First-principles data

According to r²SCAN ΔSCF on r²SCAN+rVV10 geometries, a C atom (in C12H9Co2O6; bonded to O and Co; C-O 1.23 Å, C-Co 1.66 Å) of reacted dicobalt hexacarbonyl tert-butylacetylene (split into C12H9Co2O6 (on N and Si) and H (on N)) on clean β-Si3N4(0001) surface (coverage 0.67 × 10¹⁴ cm⁻²) (remark: its lab check passed, but had no case like this; the surface is metastable, as it has a lower form; other products may be lower; less sure, as electrons probably drifted into a level that the hole pulls down) has a C 1s core-level binding energy (CLBE, from the surface's pre-adsorption vacuum level, aligned to one measured peak) of 291.86 eV.
According to r²SCAN, the C_Si-V_Si complex in zinc-blende SiGe (an ordered alloy, charge -1, Cs symmetry, atom: the defect's C, with 4 Ge as neighbours) (remark: the ground state's spin is unsure; a nearby empty level may soften the modes too much; the cell may be too small) has a highest local vibrational mode (LVM) frequency with only this atom allowed to move of 507 cm-1, a ν̃_E (intermediate-stiffness axis, all other atoms fixed) of 504 cm-1 and an Einstein wavenumber along the softest principal axis (all other atoms fixed) of 485 cm-1.
According to CCSD(T)//ωB97X-D3(BJ), the gas-phase dissociative electron attachment e⁻ + AlMe3(PH3) → AlMe2(PH3)⁻ (as loosely held pieces) + CH3 (remark: not checked against measurements) has a 0 K thermochemical threshold energy of 2.83 eV.
According to r²SCAN+rVV10, La/V co-substituted Pca2₁ Hf0.5Zr0.5O2 (La on 9.38% of cation sites, V on 9.38% of cation sites) (zero external stress, random alloy modelled by one Hf13Zr13La3V3O64 SQS) (remark: not checked against measurements; the polar phase is strongly distorted; uncertain, as one strain is very soft) has a polycrystalline bulk modulus in the Hill approximation of 141 GPa and a shear modulus (Voigt–Reuss–Hill average) of 59 GPa.
At the LAK with a full core hole on r²SCAN geometries level, an O atom (neighbours Ga at 1.93 Å (which has 4 O), In at 2.11 Å (5 O), In at 2.13 Å (5 O), In at 2.24 Å (6 O)) in amorphous In-Ga-Zn-O (In:Ga:Zn = 4:1:1) (defect-free quenched configuration #5, spectral broadening 1 eV, measured ZnO peak used as the energy calibration standard) (remark: not checked against measurements; a learned potential made the glass) shows an oxygen K-edge photoabsorption cross section at peak 1 of 5 of 1.04 Mb, a maximum cross-section σ_max of O K-edge absorption peak 2 of 5 of 0.72 Mb, an O K-edge absorption cross section at the 3rd of 5 peaks of 0.78 Mb, an O K-edge absorption cross section at the 4th of 5 peaks of 0.44 Mb and an O K-edge absorption cross section at the 5th of 5 peaks of 0.46 Mb.
At the r²SCAN with HSE06 band edges level, the Pd_In defect in indium aluminum phosphide (InAl3P4) [P-43m, cubic] (ordered phase of the alloy, optimal growth conditions for incorporation, chemical potentials of -0.79 eV (Pd) and -0.4 eV (In) relative to their elemental references) (remark: an unsure finite-size correction; not checked against measurements) shows an energy of formation for net charge -3 with the electron chemical potential at the VBM of 8.06 eV.
According to RPBE//r²SCAN+rVV10, the reaction H2O(g) + Cl* → OH* + HCl(g) (exchange with a surface group; the molecule's H atom bonds to the surface group's Cl atom, and the rest of the molecule stays on the surface) at a surface Ga atom on H-terminated GaN(0001) apart from the reaction site (H-covered to 0.75 monolayer, next to an H-covered Ga, 1.05 nm² periodic surface cell) (remark: not checked against measurements; no saddle was found) has an activation energy from the adsorbed state of 1.68 eV.
At the r²SCAN with HSE06 band edges + a polaron self-interaction correction level, the N_O defect in tungsten oxide (WO3) [P21/c, monoclinic] (site 4e (2 × W, mean bond length 1.97 Å)) (remark: the host's gap is unsure; this method missed its lab check) shows a charge-state transition level (-1/+4) referenced to the VBM of 1.87 eV and a charge-state transition level (-1/+4) under the CBM of 1.23 eV.
At the HISS level, a singly coordinated O bonded to one Al near the a-Al2O3/monolayer MoS2 interface (0.9 Å into the amorphous Al2O3 from interface 2, total charge 0, reaction: O-H + H′2 → O-H′ + HH′) (remark: one path at one site in one model; not checked against measurements) shows a forward reaction barrier of 1.79 eV, an activation energy for the reverse reaction, Ea,r of 1.79 eV and a total-energy change from initial to final state of 0.00 eV.
According to ωB97X-V, the transition state of the gas-phase reaction MoO2(acac)2 + SiH3NHSiH3 → MoO2(N(SiH3)2)(acac) + Hacac (singlet path; second reactant: a molecular model of an imide bridge; surface modeled: silicon nitride; Hacac: acetylacetone (enol), acac: acetylacetonate) has a r(H–O) for the bond being formed of 1.17 Å and a H–O Mayer bond order (forming bond) of 0.58.
According to r²SCAN with semicore states, an O atom (bonded to 4 Zn at 1.92 to 1.98 Å) in indium zinc oxide (amorphous, 1 In per 5 Zn) (defect-free, melt-quenched sample 3) (remark: such values missed their lab check; a learned potential made the glass; the sign means little, as η is near 1) has a C_Q(¹⁷O) of -2.25 MHz.
According to r²SCAN on HSE06 geometries, Cl on C's site next to Ti on Si's site in 4H-SiC [P63mc] (4H polytype, charge -1, spin 1, on the quasi-cubic site of C and the quasi-cubic site of Si, about Cs symmetry, nucleus: Cl with 2 Si at 2.22 Å and 1 Ti at 2.37 Å, part of the defect, 2.37 Å from the atom with the most spin) (remark: the isotropic part lacks core polarization; in a test radical the isotropic part was over 25% off the all-electron value) has an isotropic part of the ³⁵Cl hyperfine interaction of -0.69 MHz and an axial part b of the chlorine-35 hyperfine interaction (where A∥ = a + 2b) of 0.49 MHz.
According to r²SCAN, Mg+Si co-substituted rocksalt Al0.75Sc0.25N (cation-site fractions: 2.08% Mg, 2.08% Si) (zero external stress, random alloy modelled by one Al34Sc12SiMgN48 SQS) (remark: the same calculation in r2SCAN+rVV10 missed its lab check) has an energy above the wurtzite phase of 207.3 meV per formula unit.
At the HSE06 level, the Ga_Ge-Li_i complex in Ge (at the measured lattice, charge 0, C3v symmetry, local vibrational mode: the 2nd highest of 2, 2-fold degenerate) shows a harmonic vibrational frequency (64-site supercell, single k-point) of 343 cm-1.
According to r²SCAN-D4//ωB97X-D3(BJ), gaseous GeH3(hmds) (name: (bis(trimethylsilyl)amino)germane) (remark: not checked against measurements) has a VIE of 8.10 eV and an adiabatic ionization energy (AIE) of 7.74 eV.
At the HSE06 level, substitutional Zn on an Si site near the amorphous SiO2/amorphous InGaZnO4 interface (within a-SiO2, 0.5 Å beyond interface 2, first shell of 4 O) (remark: one site in one model; includes a wider rearrangement of the stack; not converged with the cell's size; this method missed its lab check; includes rebonding) shows an ε_vert(-1→-2) − E_VBM(a-InGaZnO4) of 2.95 eV, a relaxation energy after the vertical transition from charge -1 to -2 of 1.51 eV, an ε_vert(-2→-1) − E_VBM(a-InGaZnO4) of 0.28 eV, a relaxation energy after the vertical transition from charge -2 to -1 of 1.17 eV and a configuration coordinate displacement ΔQ for the -1/-2 transition of 6.6 amu^½ Å.
At the r²SCAN ΔSCF level, a Ga atom (with a share of the trapped electrons; neighbours O at 1.88, 1.92 and 1.93 Å; nearest metal Ga at 2.53 Å; 2.83 Å from the defect) at interstitial H (charge -1; as a hydroxyl; nearest metals Ga at 2.5 Å, Ga at 2.6 Å, In at 2.6 Å, Ga at 2.8 Å and In at 2.8 Å) in indium gallium oxide (amorphous, 1 In per 2 Ga) (remark: not checked against measurements; a learned potential made the glass; metals trap two of the electrons, and in HSE06 such forms are almost never as stable as charge +1; includes a lasting rearrangement of the glass; without the cell's charged background, about 0.2 eV higher per unit of positive charge) shows a Ga 2p core-level binding energy shift relative to the Ga average in the defect-free film of -0.21 eV.
At the BEEF-vdW on rescaled rev-vdW-DF2 geometries level, nitrogen in-diffusion at the ferromagnetic nickel(111) surface (most weakly bound N adatom at a coverage of 4.2 atoms/nm² (2 per cell), the rest remaining adsorbed, from its most stable surface site to its most stable subsurface site within 2.15 Å of the surface) (remark: not checked against measurements; the saddle leads to a state with another adatom moved) shows an overall activation barrier Ea (not ZPE-corrected) of 1.06 eV.
At the rev-vdW-DF2 level, the formation of SiCl3* and Cl* from SiCl4* on the Co/Si-terminated CoSi(100) slab at an initial coverage of 13.7 Si* per nm² (surface cell area 1.17 nm²) (remark: this method missed its lab check on clean surfaces' barriers; the saddle is mainly another motion than the bond's breaking) shows an activation energy from the adsorbed reactant of 0.55 eV and a saddle-point energy with respect to the gaseous reactant of 0.11 eV.
At the r²SCAN level, Er on Ti's site in tetragonal BaTiO3 [P4mm] (remark: the perfect host is probably unstable at 0 K) shows a Bader charge of the Er atom in charge state +1 of 2.14 e and a Bader charge of the Er atom in charge state -1 of 2.13 e.
According to HISS, the Ca_Ga-V_Ga complex in β-Ga2O3 (4-fold O-coordinated Ga site (mean distance 1.84 Å) and 6-fold O-coordinated Ga site (mean distance 2.00 Å), total magnetic moment 0 μB for q = -2 and 1 μB for q = -3, metastable configuration for q = -2) (remark: one charge is never the lowest (negative U); may be a broken-symmetry spin state; the pair isn't bound at some charges; an unsure charge correction) has a configuration coordinate displacement ΔQ for the -2/-3 transition of 2.62 amu^½ Å and a largest single-atom relaxation between charge states -2 and -3 of 0.15 Å.
According to optB88-vdW//rev-vdW-DF2, the reaction SiH3Cl* → SiH2Cl* + H* on Ni-terminated δ-Ni2Si(100) (axes b < a < c) precovered with 2.9 PF3 per nm² (1.05 nm² cell) (remark: the same calculation in rev-vdW-DF2 missed its lab check on clean surfaces' barriers) has a saddle-point energy with respect to the gaseous reactant of -1.57 eV and a coverage-induced shift of the transition-state energy from its clean-surface value, both relative to the gas phase of 0.08 eV.
According to r²SCAN, an O atom (bonded to 3 In; 2.35 Å from the defect) at interstitial H (charge -1; as a hydroxyl; nearest metals Zn at 2.4 Å, Zn at 2.4 Å, In at 2.6 Å, In at 2.7 Å and Ga at 3.1 Å) in amorphous In-Ga-Zn-O (In:Ga:Zn = 5:1:6) (remark: not checked against measurements; a learned potential made the glass; it may ionize in a larger cell; metals trap two of the electrons, and in HSE06 such forms are almost never as stable as charge +1; without the cell's charged background, about 0.2 eV higher per unit of positive charge; with the core hole its sign may differ) has an O 1s binding energy shift in the initial-state approximation, relative to the O mean in the pristine film of -0.36 eV and a defect-induced initial-state shift in the O 1s binding energy of the same atom of 0.05 eV.
According to TASK on r²SCAN geometries, BAs (F-43m) with 3.12% of the As atoms replaced by Se (1.1×10²¹ cm⁻³) (regularly spaced neutral dopants, constrained to the pristine r2SCAN cell, no SO coupling) (remark: not checked against measurements) has an EF − E_CBM of the pure host at equal electron concentration with a homogeneous compensating background charge of 0.313 eV.
According to transition-state theory on RPBE with r²SCAN+rVV10's prefactor, the isolated Mn adatom on Ir(111) at an A step (square microfacet) (remark: the same calculation in r2SCAN+rVV10 missed its lab check on barriers) has a per-path rate constant for adatom hopping on the terrace at 25 °C of 3.6e+09 s⁻¹, a per-path rate constant for adatom hopping on the terrace at 100 °C of 1.3e+10 s⁻¹ and a per-path rate constant for adatom hopping on the terrace at 250 °C of 5.9e+10 s⁻¹.
According to HSE06, the La_Zr-H_i complex in monoclinic ZrO2 [P21/c, monoclinic] (charge -1, spin 1/2, about C1 symmetry, nucleus: La with 7 O at 2.26 to 2.46 Å, part of the defect, 3.61 Å from the atom with the most spin) (remark: hardly checked against measurements for such a metal; this charge is never the stable one; the isotropic part lacks core polarization) has a ¹³⁹La isotropic hyperfine coupling constant of -3.75 MHz and a b(¹³⁹La) (A∥ = a_iso + 2b) of 0.45 MHz.
According to BEEF-vdW on rescaled rev-vdW-DF2 geometries, inward diffusion of C at the Mo(111) surface (1.9 C atoms/nm², from its most stable site on the surface to that up to 2.15 Å deep) (remark: the same calculation in rev-vdW-DF2 missed its lab check) has an overall activation barrier Ea (not ZPE-corrected) of 2.36 eV.
At the r²SCAN level, Sn at the (11-23)[1-100] symmetric tilt grain boundary in hcp Ru (solute in place of Ru, solute density per area 3.63 nm⁻²) shows a nearest-neighbor Sn-Ru distance (shortest) of 2.67 Å, a Bader charge of the Sn solute of 0.62 e and a normal expansion relative to the clean grain boundary of 0.13 Å.
At the HSE06 on r²SCAN geometries level, an O atom (bonded to 1 In, 1 Ga and 1 Zn; 3.77 Å from the defect) at interstitial H (charge -1; as a hydroxyl; nearest metals Ga at 2.3 Å, Zn at 2.4 Å, In at 2.9 Å, Zn at 3.1 Å and In at 3.3 Å) in amorphous In-Ga-Zn-O (In:Ga:Zn = 2:1:2) (remark: such values missed their lab check; a learned potential made the glass; the structure isn't a minimum in HSE06; metals trap two of the electrons, and in HSE06 such forms are almost never as stable as charge +1; includes a lasting rearrangement of the glass) shows a C_Q(¹⁷O) of 5.49 MHz.
According to r²SCAN+rVV10, MoF6 adsorption on fluorinated bixbyite Y2O3(111), bridging F coverage 3.1 nm⁻² (non-dissociative adsorption, θ = 0.52 nm⁻²) (remark: partly dissociated, with a bond stretched by over 18%; a bond of the surface opens) has a deformation energy of the surface of 3.35 eV, an adsorbate strain energy (distortion/interaction analysis) of 3.97 eV, an interaction energy (E_int) of the distorted fragments, adsorbate and surface of -10.39 eV and an adsorption energy contribution from nonlocal vdW correlation of -0.43 eV.
According to HSE06 at r²SCAN's lattice, the C_As-H_i complex in cubic BAs [F-43m, cubic] (charge -1, C3v symmetry, local vibrational mode: the 2nd highest of 7 found about its light atoms, a bend or wag of H across its bond to B, 2-fold degenerate) (remark: further local modes may be missing) has a harmonic vibrational frequency (64-site supercell, single k-point) of 910 cm-1.
At the HSE06 ΔSCF level, a Si atom (bonded to 4 N at 1.72 to 1.78 Å; 2.7 Å from the defect's centre; 3.8 Å into the amorphous Si3N4 from the interface) at an N vacancy (charge +1; 1.6 Å into the amorphous Si3N4 from the interface) in a stack of Si3N4/Si(001) stack (remark: atoms' shifts narrowly missed their lab check; one small model of the interface; the frozen core made Si's shifts 12% too large in test molecules) shows a defect-induced shift in the Si 2p binding energy of the same atom of 0.55 eV.